Relaxed structures from a DFT study of interstitial H near the interface of Al2SiO5 on GaN(0001)

They can include metastable forms and reference structures, such as a clean host or a free molecule. Learned potentials proposed many of the starting structures, and made any amorphous part.

A periodic cell (Al30Ga75H5N75O76Si15, charge +1), relaxed in r2SCAN:
276
Lattice="11.4785 0 0 -0.4415 11.47 0 0.5053 -0.5656 23.5528" pbc="T T T"
N 3.584 0.907 0.025
N 7.239 8.601 0.027
N 0.994 10.13 0.035
N 0.47 1.66 0.054
N 2.717 3.948 0.059
N 8.071 5.544 0.06
N 10.28 7.842 0.057
N 9.384 10.867 0.067
Ga 8.463 0.714 0.5
Ga 5.38 1.463 0.496
Ga 7.582 3.728 0.547
Ga 3.633 7.533 0.541
Ga 4.51 4.534 0.592
Ga 1.415 5.296 0.627
Ga 9.877 6.001 0.611
Ga 6.698 6.828 0.621
Ga 5.848 9.819 0.562
Ga 2.813 10.538 0.604
Ga 2.244 2.171 0.696
Ga 10.692 3.002 0.653
Ga 0.582 8.326 0.658
Ga 8.934 9.077 0.72
Ga -0.332 11.371 0.721
N 8.472 0.683 2.473
N 5.397 1.442 2.462
N 7.591 3.733 2.497
N 4.513 4.492 2.539
N 3.617 7.554 2.528
N 5.847 9.874 2.521
N 2.294 2.188 2.608
N 10.691 2.976 2.589
N 1.432 5.285 2.568
N 9.827 6.032 2.561
N 6.724 6.805 2.571
N 0.563 8.326 2.586
N 8.947 9.095 2.632
N 2.758 10.61 2.556
N -0.344 11.374 2.632
Ga 6.717 0.18 3.168
Ga 3.645 0.917 3.199
Ga 8.91 2.461 3.173
Ga 5.833 3.221 3.166
Ga 2.752 3.991 3.2
Ga 11.145 4.763 3.218
Ga 8.046 5.522 3.18
Ga 4.949 6.287 3.175
Ga 1.885 7.056 3.234
Ga 10.274 7.811 3.233
Ga 7.158 8.589 3.208
Ga 4.081 9.333 3.183
Ga 1.003 10.108 3.243
Ga 9.352 10.891 3.228
Ga 0.528 1.695 3.255
N 6.721 0.179 5.125
N 8.924 2.461 5.124
N 5.835 3.226 5.116
N 2.746 3.985 5.149
N 8.049 5.52 5.132
N 4.949 6.286 5.127
N 4.074 9.346 5.141
N 3.633 0.927 5.151
N 0.54 1.692 5.194
N 11.147 4.756 5.157
N 1.871 7.057 5.175
N 10.27 7.825 5.175
N 7.159 8.59 5.154
N 0.99 10.117 5.185
N 9.366 10.887 5.169
Ga 11.575 -0.094 5.835
Ga 8.484 0.686 5.795
Ga 5.394 1.45 5.78
Ga 2.313 2.205 5.815
Ga 10.688 2.974 5.79
Ga 7.599 3.734 5.768
Ga 4.513 4.507 5.775
Ga 1.434 5.268 5.8
Ga 9.819 6.033 5.779
Ga 6.711 6.796 5.769
Ga 3.645 7.564 5.8
Ga 0.557 8.337 5.831
Ga 8.927 9.095 5.799
Ga 5.831 9.863 5.792
Ga 2.757 10.614 5.823
N 8.497 0.685 7.742
N 5.383 1.46 7.724
N 10.697 2.975 7.737
N 7.601 3.731 7.718
N 4.504 4.509 7.723
N 1.437 5.273 7.744
N 9.832 6.036 7.719
N 6.706 6.796 7.717
N 3.646 7.562 7.743
N 8.932 9.091 7.75
N 5.827 9.867 7.743
N 11.568 -0.099 7.797
N 2.306 2.202 7.779
N 0.569 8.355 7.782
N 2.749 10.613 7.785
Ga 6.717 0.194 8.348
Ga 8.052 5.533 8.311
Ga 3.642 0.92 8.412
Ga 0.523 1.695 8.397
Ga 8.936 2.472 8.376
Ga 5.823 3.246 8.363
Ga 2.754 4.002 8.395
Ga 11.153 4.758 8.361
Ga 4.946 6.279 8.402
Ga 1.891 7.056 8.396
Ga 10.275 7.822 8.369
Ga 7.156 8.579 8.365
Ga 4.071 9.326 8.432
Ga 9.349 10.865 8.429
Ga 0.991 10.135 8.477
N 8.073 5.549 10.236
N 6.711 0.226 10.271
N 8.948 2.49 10.336
N 5.814 3.264 10.309
N 11.168 4.755 10.312
N 1.898 7.055 10.329
N 10.308 7.813 10.307
N 7.145 8.569 10.304
N 3.638 0.915 10.38
N 0.503 1.692 10.362
N 2.742 4.004 10.364
N 4.939 6.259 10.36
N 4.07 9.3 10.386
N 9.309 10.857 10.409
N 0.98 10.169 10.494
Ga 5.402 1.465 10.938
Ga 2.288 2.203 10.889
Ga 7.598 3.794 10.851
Ga 9.83 6.039 10.857
Ga 6.717 6.779 10.892
Ga 5.846 9.883 10.903
Ga 8.439 0.713 10.965
Ga 10.698 3.005 10.979
Ga 4.502 4.507 11.043
Ga 1.434 5.3 10.962
Ga 0.584 8.322 10.953
Ga 8.91 9.017 11.013
Ga 11.486 -0.065 11.053
Ga 3.643 7.523 11.117
Ga 2.817 10.595 11.12
H 9.021 8.66 12.494
O 6.011 10.343 12.615
O 7.568 3.835 12.7
O 9.79 5.677 12.705
O 6.835 6.413 12.681
O 8.346 1.088 12.837
O 5.451 1.818 12.8
O 2.237 2.087 12.755
O 0.968 8.19 12.769
O 11.088 0.375 12.909
O 11.103 3.16 12.888
O 4.162 4.169 12.916
O 1.188 5.463 12.865
O 3.575 7.084 12.9
O 3.31 10.485 12.891
Al 7.108 2.266 13.405
Al 0.615 1.781 13.517
Al 11.142 4.838 13.484
Al 8.186 5.434 13.504
Al 3.868 2.252 13.605
Al 2.149 6.674 13.789
Al 9.505 0.187 13.886
O 8.138 10.1 14.025
Si 6.45 10.085 14.105
Si 0.555 8.838 14.195
Al 6.352 7.055 14.285
Si 4.279 4.781 14.443
O 1.338 10.226 14.448
Si 2.873 10.822 14.388
O 10.497 8.905 14.494
O 8.129 7.043 14.62
O 5.94 8.66 14.645
O 3.46 0.922 14.683
O 8.735 4.481 14.884
O 5.562 5.609 14.858
Al 8.836 8.64 14.855
O 7.094 2.417 15.078
O 4.095 3.27 15.14
O 2.948 5.523 15.1
O 1.157 7.555 15.094
O 6.474 -0.269 15.167
O 0.784 1.735 15.195
O 11.187 5.25 15.265
O 9.728 0.757 15.47
O 3.553 10.291 15.852
Si 9.754 4.761 16.024
Al 0.095 6.757 16.431
O 8.619 9.224 16.436
Al 5.602 -0.369 16.649
Al 1.049 0.813 16.568
Si 6.663 2.431 16.571
Al 3.603 2.394 16.719
O 5.294 1.526 16.851
O 10.102 3.37 16.852
O 0.747 10.57 16.877
Al 9.492 1.395 17.003
O 1.784 3.511 16.959
Al 2.784 5.048 16.956
O 9.688 6.111 16.96
O 2.671 0.979 17.319
O 6.642 3.87 17.262
O 1.456 6.172 17.416
O 11.152 8.138 17.424
Al 2.645 10.64 17.395
O 7.76 1.584 17.516
Al 0.242 3.247 17.686
O 3.883 6.595 17.683
O 6.699 6.768 17.728
O 4.01 3.865 17.765
Si 8.137 9.701 17.844
O 6.522 10.135 17.775
O 11.303 1.393 17.88
Si 0.385 9.419 17.978
Al 8.424 6.738 18.215
O 2.024 9.057 18.191
O 4.198 10.824 18.231
O 9.351 -0.281 18.251
Al 2.402 7.323 18.434
Si 5.308 6.893 18.51
Al 5.564 4.094 18.586
O 8.42 8.439 18.838
Al 10.747 0.148 19.239
O 11.317 4.106 19.154
Al 5.42 10.038 19.207
O 11.246 10.197 19.218
O 8.803 5.305 19.267
O 4.942 8.293 19.264
Al 7.552 1.717 19.357
O 9.16 2.547 19.395
Si 9.751 4.087 19.629
O 5.369 5.58 19.552
O 6.139 2.769 19.681
O 7.08 0.11 19.998
O 2.059 6.965 20.04
H 4.553 2.14 20.394
O 10.679 0.893 20.898
O 5.347 10.012 21.068
O 1.765 -0.366 21.296
O 7.724 2.014 21.326
O 4.503 2.442 21.32
O 1.374 2.556 21.286
O 10.106 3.815 21.267
O 2.321 4.721 21.275
O 9.389 7.28 21.291
O 6.346 7.499 21.334
O 8.044 9.842 21.327
O 0.223 8.656 21.448
O 2.923 9.043 21.352
Al 9.481 2.136 21.549
Al 0.426 4.245 21.541
O 6.646 4.481 21.478
Al 5.643 5.896 21.502
O 0.298 6.035 21.467
Si 2.396 6.357 21.485
O 4.032 6.681 21.497
Al 4.594 8.436 21.53
Si 6.756 10.778 21.474
Si 6.351 2.928 21.553
Al 7.933 8.126 21.676
Al 0.817 0.969 21.758
Al 2.942 3.205 21.821
Si 1.518 9.591 21.813
Si 10.871 7.321 21.855
H 4.019 0.306 22.561
H 8.563 5.008 22.593
H 9.893 10.221 22.602
N 7.182 -0.344 23.239
N 9.471 1.927 23.432
N 6.282 2.675 23.364
N 2.311 6.513 23.363
N 11.694 4.162 23.491
N 5.474 5.717 23.516
N 4.627 8.733 23.488

A periodic cell (Al30Ga75H5N75O76Si15, charge -1), relaxed in r2SCAN:
276
Lattice="11.4785 0 0 -0.4415 11.47 0 0.5053 -0.5656 23.5528" pbc="T T T"
N 0.505 1.673 0.027
N 1.004 10.132 0.034
N 3.608 0.889 0.08
N 8.091 5.551 0.079
N 10.288 7.846 0.063
N 7.247 8.619 0.065
N 9.4 10.876 0.084
Ga 8.463 0.717 0.505
Ga 5.393 1.477 0.54
Ga 1.477 5.268 0.548
Ga 3.662 7.527 0.54
Ga 2.297 2.231 0.617
Ga 10.714 2.991 0.635
Ga 7.606 3.727 0.567
Ga 4.54 4.505 0.555
Ga 9.902 6 0.6
Ga 6.714 6.831 0.622
Ga 0.589 8.332 0.649
Ga 5.852 9.839 0.573
Ga 2.826 10.539 0.591
Ga 8.954 9.085 0.723
Ga -0.304 11.396 0.696
N 8.484 0.682 2.493
N 5.414 1.436 2.52
N 7.625 3.739 2.536
N 4.531 4.495 2.548
N 1.454 5.285 2.542
N 3.634 7.557 2.54
N 5.858 9.876 2.544
N 2.312 2.201 2.578
N 10.708 2.97 2.589
N 9.844 6.036 2.568
N 6.745 6.807 2.587
N 0.574 8.328 2.588
N 8.963 9.099 2.645
N 2.768 10.607 2.563
N -0.327 11.379 2.624
Ga 6.731 0.179 3.183
Ga 3.648 0.925 3.181
Ga 0.558 1.702 3.227
Ga 8.933 2.462 3.174
Ga 5.851 3.228 3.159
Ga 2.769 3.996 3.173
Ga 11.172 4.763 3.185
Ga 8.068 5.524 3.182
Ga 4.964 6.281 3.161
Ga 1.897 7.047 3.21
Ga 10.289 7.811 3.225
Ga 7.171 8.59 3.203
Ga 4.09 9.335 3.179
Ga 1.015 10.11 3.228
Ga 9.371 10.898 3.218
N 6.734 0.177 5.147
N 8.938 2.459 5.136
N 5.848 3.229 5.127
N 2.756 3.986 5.146
N 11.159 4.756 5.146
N 8.062 5.522 5.146
N 4.96 6.287 5.13
N 4.082 9.347 5.149
N 3.638 0.928 5.152
N 0.554 1.692 5.186
N 1.879 7.056 5.168
N 10.28 7.824 5.178
N 7.169 8.591 5.162
N 0.997 10.117 5.183
N 9.379 10.888 5.171
Ga 11.586 -0.091 5.822
Ga 8.497 0.686 5.794
Ga 5.4 1.453 5.77
Ga 2.323 2.208 5.801
Ga 10.703 2.975 5.775
Ga 7.611 3.733 5.763
Ga 4.522 4.507 5.763
Ga 1.444 5.266 5.782
Ga 9.833 6.03 5.769
Ga 6.721 6.795 5.763
Ga 3.653 7.561 5.786
Ga 0.569 8.336 5.817
Ga 8.938 9.096 5.79
Ga 5.84 9.861 5.79
Ga 2.765 10.617 5.811
N 8.504 0.685 7.747
N 5.387 1.46 7.724
N 10.703 2.974 7.733
N 7.608 3.729 7.722
N 4.509 4.508 7.723
N 1.441 5.271 7.736
N 9.838 6.033 7.718
N 6.711 6.793 7.718
N 3.65 7.56 7.738
N 8.937 9.09 7.748
N 5.831 9.865 7.748
N 11.571 -0.099 7.794
N 2.311 2.201 7.778
N 0.575 8.354 7.777
N 2.753 10.613 7.782
Ga 6.721 0.195 8.341
Ga 8.057 5.529 8.308
Ga 3.647 0.92 8.405
Ga 0.528 1.694 8.387
Ga 8.943 2.471 8.374
Ga 5.828 3.245 8.359
Ga 2.757 4.002 8.384
Ga 11.158 4.755 8.352
Ga 4.949 6.278 8.395
Ga 1.895 7.053 8.383
Ga 10.281 7.819 8.358
Ga 7.16 8.575 8.357
Ga 4.072 9.324 8.422
Ga 9.352 10.864 8.425
Ga 0.995 10.134 8.466
N 8.072 5.543 10.239
N 6.712 0.226 10.267
N 8.949 2.487 10.34
N 5.815 3.263 10.309
N 11.167 4.75 10.306
N 1.897 7.049 10.319
N 10.309 7.809 10.299
N 7.143 8.563 10.297
N 3.642 0.914 10.378
N 0.502 1.688 10.355
N 2.74 4.002 10.356
N 4.938 6.259 10.356
N 4.065 9.297 10.38
N 9.301 10.853 10.409
N 0.979 10.168 10.486
Ga 5.408 1.465 10.942
Ga 2.288 2.2 10.878
Ga 7.596 3.789 10.863
Ga 9.831 6.036 10.853
Ga 6.716 6.776 10.892
Ga 0.584 8.319 10.941
Ga 5.844 9.879 10.885
Ga 11.482 -0.07 11.042
Ga 8.432 0.716 10.975
Ga 10.7 3.002 10.977
Ga 4.5 4.507 11.039
Ga 1.431 5.296 10.957
Ga 8.907 9.011 11.005
Ga 3.638 7.52 11.112
Ga 2.815 10.593 11.116
H 9.004 8.623 12.479
O 5.992 10.337 12.596
O 2.229 2.072 12.742
O 7.562 3.831 12.711
O 9.785 5.667 12.7
O 6.829 6.412 12.681
O 0.966 8.185 12.75
O 8.323 1.098 12.849
O 5.453 1.816 12.803
O 11.066 0.369 12.889
O 11.1 3.152 12.887
O 4.153 4.172 12.898
O 1.172 5.453 12.856
O 3.559 7.081 12.891
O 3.296 10.485 12.888
Al 0.606 1.761 13.508
Al 7.096 2.276 13.462
Al 11.131 4.829 13.494
Al 8.181 5.436 13.505
Al 3.86 2.23 13.587
Al 2.142 6.652 13.788
Al 9.49 0.183 13.88
O 8.128 10.091 13.988
Si 6.441 10.083 14.084
Si 0.547 8.821 14.18
Al 6.347 7.048 14.296
Si 4.268 4.763 14.439
O 10.485 8.908 14.438
O 1.334 10.2 14.447
Si 2.865 10.807 14.394
O 8.127 7.046 14.612
O 5.932 8.657 14.625
O 3.458 0.91 14.677
O 5.547 5.602 14.842
Al 8.834 8.643 14.838
O 8.727 4.494 14.887
O 6.465 -0.264 15.134
O 7.039 2.501 15.132
O 4.085 3.241 15.095
O 2.925 5.496 15.08
O 1.134 7.531 15.072
O 0.772 1.65 15.17
O 11.166 5.246 15.266
O 9.673 0.773 15.452
O 3.55 10.274 15.842
Si 9.739 4.751 16.042
Al 0.085 6.747 16.444
O 8.639 9.265 16.4
Al 5.629 -0.396 16.648
Al 1.063 0.851 16.61
Si 6.629 2.482 16.647
Al 3.675 2.33 16.67
O 5.303 1.48 16.835
O 10.042 3.353 16.86
O 1.606 3.535 16.913
Al 2.688 4.984 16.933
O 0.769 10.592 16.896
Al 9.459 1.36 17.01
O 9.688 6.097 16.984
O 2.692 0.986 17.31
O 6.451 3.852 17.416
O 1.457 6.195 17.421
O 11.138 8.166 17.364
Al 2.656 10.631 17.404
O 7.755 1.614 17.534
O 3.908 3.844 17.638
Al 11.628 3.242 17.742
O 3.903 6.607 17.709
O 6.728 6.832 17.664
O 6.524 10.124 17.718
Si 8.138 9.704 17.815
O 11.275 1.388 17.892
Si 0.386 9.416 17.969
O 9.351 -0.275 18.224
Al 8.411 6.733 18.248
O 2.016 9.036 18.199
O 4.212 10.783 18.212
Si 5.355 6.891 18.494
Al 2.432 7.302 18.47
Al 5.291 3.967 18.801
O 8.441 8.458 18.812
O 11.251 4.114 19.182
Al 5.458 10.062 19.222
O 11.219 10.173 19.206
Al 10.733 0.132 19.26
O 8.791 5.333 19.33
O 5.012 8.298 19.279
Al 7.507 1.693 19.39
O 9.102 2.554 19.49
O 5.472 5.614 19.538
O 6.119 2.677 19.723
Si 9.711 4.098 19.72
O 7.084 0.02 19.913
H 3.916 3.763 20.078
O 2.053 6.919 20.071
O 10.698 0.89 20.899
O 5.357 10.02 21.103
O 1.466 2.561 21.217
O 1.754 -0.401 21.279
O 10.096 3.773 21.33
O 9.365 7.366 21.302
O 7.663 1.815 21.387
O 11.612 5.973 21.431
O 6.373 7.472 21.366
O 0.251 8.62 21.449
O 2.941 8.998 21.363
O 8.043 9.892 21.362
Al 9.435 2.096 21.549
Al 3.218 3.195 21.505
O 6.548 4.324 21.527
O 2.243 4.748 21.452
Al 5.691 5.83 21.469
Si 2.467 6.351 21.515
O 4.085 6.651 21.492
Al 4.638 8.418 21.529
Si 6.749 10.837 21.485
O 4.672 2.12 21.643
Si 6.195 2.742 21.575
Al 0.471 4.217 21.583
Al 0.888 1.004 21.716
Al 7.917 8.175 21.72
Si 10.852 7.306 21.847
Si 1.534 9.569 21.808
H 4.131 0.399 22.612
H 8.574 4.986 22.611
H 9.902 10.236 22.617
N 7.179 -0.357 23.284
N 9.487 1.916 23.448
N 2.329 6.548 23.373
N 6.371 2.656 23.493
N 3.274 3.407 23.513
N 11.709 4.156 23.525
N 5.505 5.718 23.537
N 4.643 8.726 23.501

A periodic cell (Al30Ga75H5N75O76Si15, net moment 1 μB), relaxed in r2SCAN:
276
Lattice="11.4785 0 0 -0.4415 11.47 0 0.5053 -0.5656 23.5528" pbc="T T T"
N 3.627 0.92 0.018
N 0.494 1.645 0.045
N 7.25 8.568 0.019
N 1.03 10.126 0.031
N 2.705 3.911 0.058
N 8.132 5.539 0.12
N 10.305 7.844 0.064
N 9.405 10.854 0.062
N 4.979 6.274 0.295
Ga 5.428 1.496 0.425
Ga 8.497 0.714 0.486
Ga 7.621 3.725 0.562
Ga 4.467 4.439 0.576
Ga 1.456 5.262 0.616
Ga 9.92 6.005 0.637
Ga 3.594 7.577 0.559
Ga 5.891 9.824 0.559
Ga 2.843 10.571 0.588
Ga 2.259 2.171 0.665
Ga 10.738 2.992 0.658
Ga 6.79 6.821 0.655
Ga 0.598 8.331 0.666
Ga 8.949 9.072 0.7
Ga -0.307 11.369 0.698
N 5.426 1.449 2.432
N 8.495 0.68 2.471
N 7.617 3.73 2.522
N 5.871 9.874 2.523
N 2.309 2.179 2.606
N 10.716 2.971 2.603
N 4.523 4.48 2.558
N 1.452 5.283 2.579
N 9.851 6.036 2.591
N 6.747 6.803 2.607
N 3.63 7.564 2.55
N 0.578 8.33 2.598
N 8.959 9.092 2.624
N 2.781 10.614 2.55
N -0.327 11.367 2.623
Ga 6.735 0.189 3.151
Ga 3.671 0.926 3.175
Ga 0.551 1.685 3.247
Ga 8.935 2.456 3.172
Ga 5.854 3.216 3.16
Ga 2.76 3.979 3.197
Ga 11.169 4.759 3.219
Ga 8.073 5.513 3.194
Ga 4.96 6.277 3.173
Ga 1.892 7.05 3.236
Ga 10.288 7.817 3.237
Ga 7.177 8.595 3.215
Ga 4.102 9.345 3.182
Ga 1.024 10.113 3.235
Ga 9.37 10.888 3.216
N 6.732 0.179 5.118
N 3.649 0.926 5.142
N 8.937 2.457 5.129
N 5.846 3.223 5.119
N 8.06 5.518 5.149
N 4.957 6.284 5.132
N 4.086 9.348 5.143
N 0.551 1.685 5.195
N 2.754 3.981 5.155
N 11.157 4.753 5.166
N 1.879 7.056 5.181
N 10.278 7.827 5.183
N 7.169 8.591 5.163
N 1.002 10.117 5.183
N 9.376 10.884 5.165
Ga 11.583 -0.097 5.829
Ga 8.493 0.683 5.789
Ga 5.405 1.448 5.775
Ga 2.325 2.199 5.806
Ga 10.7 2.969 5.786
Ga 7.61 3.728 5.766
Ga 4.521 4.502 5.769
Ga 1.444 5.265 5.798
Ga 9.831 6.032 5.779
Ga 6.718 6.795 5.77
Ga 3.654 7.564 5.795
Ga 0.567 8.339 5.828
Ga 8.936 9.097 5.801
Ga 5.842 9.867 5.79
Ga 2.768 10.617 5.817
N 8.498 0.682 7.74
N 5.387 1.455 7.724
N 10.699 2.97 7.738
N 7.604 3.727 7.72
N 4.507 4.506 7.722
N 1.44 5.272 7.744
N 9.833 6.035 7.722
N 6.706 6.796 7.721
N 3.648 7.562 7.742
N 5.83 9.868 7.745
N 11.568 -0.103 7.795
N 2.309 2.197 7.777
N 0.57 8.355 7.781
N 8.932 9.091 7.754
N 2.751 10.611 7.784
Ga 8.052 5.529 8.308
Ga 6.72 0.193 8.353
Ga 3.645 0.918 8.409
Ga 0.526 1.689 8.392
Ga 8.937 2.467 8.375
Ga 5.824 3.242 8.36
Ga 2.755 3.998 8.387
Ga 11.154 4.754 8.354
Ga 4.944 6.277 8.398
Ga 1.891 7.057 8.39
Ga 10.276 7.821 8.366
Ga 7.156 8.579 8.369
Ga 4.074 9.326 8.429
Ga 9.348 10.865 8.428
Ga 0.992 10.133 8.474
N 8.064 5.543 10.235
N 6.709 0.224 10.278
N 8.942 2.484 10.338
N 5.808 3.259 10.306
N 11.162 4.75 10.303
N 1.889 7.057 10.324
N 10.3 7.81 10.304
N 7.138 8.569 10.312
N 3.635 0.914 10.379
N 0.498 1.684 10.358
N 2.735 4 10.355
N 4.929 6.258 10.356
N 4.067 9.3 10.384
N 9.298 10.856 10.406
N 0.971 10.166 10.492
Ga 9.823 6.035 10.847
Ga 5.399 1.463 10.944
Ga 2.282 2.201 10.883
Ga 7.589 3.787 10.853
Ga 1.429 5.298 10.948
Ga 6.708 6.776 10.887
Ga 5.839 9.884 10.916
Ga 8.434 0.713 10.984
Ga 10.694 3 10.968
Ga 4.495 4.504 11.036
Ga 0.572 8.319 10.954
Ga 8.906 9.018 11.015
Ga 11.473 -0.071 11.053
Ga 3.632 7.524 11.113
Ga 2.807 10.593 11.111
H 9.035 8.683 12.499
O 5.982 10.357 12.629
O 2.221 2.082 12.747
O 7.546 3.829 12.699
O 9.775 5.667 12.692
O 6.81 6.403 12.674
O 5.442 1.815 12.805
O 1.169 5.461 12.84
O 0.913 8.177 12.777
O 11.051 0.365 12.904
O 8.329 1.09 12.858
O 11.091 3.149 12.873
O 4.147 4.159 12.899
O 3.539 7.094 12.892
O 3.283 10.472 12.881
Al 7.092 2.27 13.435
Al 0.595 1.762 13.499
Al 11.133 4.827 13.463
Al 8.169 5.437 13.49
Al 3.854 2.246 13.599
Al 2.113 6.675 13.782
Al 9.478 0.183 13.923
O 8.106 10.091 14.034
Si 6.42 10.076 14.119
Si 0.512 8.833 14.206
Al 6.331 7.042 14.284
Si 4.246 4.771 14.428
O 1.298 10.226 14.423
Si 2.838 10.814 14.374
O 10.459 8.921 14.525
O 8.109 7.045 14.599
O 5.902 8.643 14.631
O 3.442 0.913 14.666
O 5.524 5.605 14.845
O 8.691 4.477 14.865
Al 8.799 8.64 14.882
O 7.05 2.397 15.114
O 4.064 3.264 15.13
O 2.902 5.505 15.056
O 1.113 7.547 15.099
O 6.447 -0.3 15.204
O 0.733 1.649 15.169
O 11.177 5.213 15.232
O 9.662 0.731 15.52
O 3.504 10.266 15.827
Si 9.741 4.726 15.985
Al 11.536 6.725 16.448
Al 0.954 0.728 16.549
O 8.525 9.203 16.458
Si 6.597 2.399 16.608
Al 5.54 -0.357 16.665
Al 3.495 2.355 16.694
O 5.215 1.496 16.849
O 10.076 3.321 16.769
O 1.739 3.464 16.828
Al 2.729 5.004 16.909
O 9.685 6.095 16.897
O 0.68 10.486 16.856
Al 9.419 1.382 17.066
O 2.589 0.914 17.269
O 6.498 3.835 17.29
O 1.443 6.152 17.406
Al 2.573 10.593 17.364
O 3.872 6.521 17.532
O 11.092 8.086 17.463
O 7.683 1.586 17.583
Al 11.692 3.199 17.605
O 6.727 6.788 17.583
O 3.881 3.799 17.781
O 11.278 1.362 17.865
Si 8.107 9.697 17.887
O 6.495 10.157 17.87
Si 0.338 9.367 18.001
O 9.348 -0.303 18.246
Al 8.434 6.733 18.168
O 1.984 9.005 18.178
O 4.127 10.756 18.2
Si 5.312 6.833 18.313
Al 2.446 7.283 18.407
Al 5.41 3.966 18.622
O 8.395 8.412 18.851
O 11.327 4.167 18.988
O 4.856 8.173 19.114
Al 5.284 9.87 19.143
O 8.841 5.325 19.209
O 11.218 10.181 19.224
Al 10.724 0.145 19.268
O 9.222 2.584 19.273
O 5.377 5.567 19.388
Al 7.582 1.862 19.488
Si 9.812 4.117 19.574
O 6.121 2.85 19.815
O 2.19 6.927 20.028
O 7.362 0.273 20.195
O 10.69 0.907 20.908
O 5.439 9.97 20.946
H 3.74 1.741 21.205
O 10.212 3.848 21.199
Al 5.589 5.765 21.19
O 1.739 -0.395 21.284
O 7.842 2.388 21.334
O 1.331 2.619 21.305
O 2.316 4.704 21.334
O 9.427 7.234 21.3
O 6.295 7.446 21.306
O 0.276 8.629 21.441
O 2.984 9.058 21.353
O 8.076 9.731 21.356
Si 6.844 10.742 21.45
O 4.846 4.014 21.539
O 7.065 4.838 21.536
O 0.382 6.051 21.486
Si 2.409 6.318 21.502
Al 9.555 2.202 21.585
Si 6.441 3.325 21.555
Al 0.515 4.223 21.602
O 4.071 6.648 21.607
Al 7.918 8.016 21.649
Al 4.645 8.409 21.589
Al 0.889 1.014 21.725
Al 3.195 3.188 21.686
Si 1.557 9.585 21.802
Si 10.908 7.307 21.859
H 4.024 0.404 22.551
H 8.547 5.013 22.65
H 9.907 10.211 22.595
N 7.221 -0.365 23.225
N 6.343 2.739 23.354
N 2.324 6.514 23.401
N 9.513 1.929 23.459
N 11.709 4.17 23.536
N 4.663 8.748 23.504
